First-principles data

crystal  symmetry  functional  DOS at the Fermi level [per eV per atom]
ZrRhAl  No. 62  r2SCAN  0.52